Computed values

compound	system	functional	largest C-Sn-N angle [degrees]
gaseous SnMe3(NC4H8)	name: trimethyl(pyrrolidino)tin	ωB97X-D3(BJ)	109